Calculated properties

We ran r²SCAN on a (10-10)-oriented surface of hexagonal Ca3Mg3In2Ga in No. 189 (6.9 Å thick) (remark: doubtful) and found that its density of states within about 0.2 eV of the Fermi level is 0.802 states/eV per atom.

We ran GGA-PBEsol on a (11-20)-oriented surface of rhombohedral PdSe in No. 160 (5.3 Å thick) and found that its density of states within about 0.2 eV of the Fermi level is 0.659 states/eV per atom.

When orthorhombic Ag9Cu in No. 47 is calculated with r²SCAN, the density of states within about 0.2 eV of the Fermi level is 0.246 states/eV per atom.

When tetragonal BaSc4Al5 in No. 123 is calculated with HSE03, the density of states within about 0.2 eV of the Fermi level is 0.451 states/eV per atom.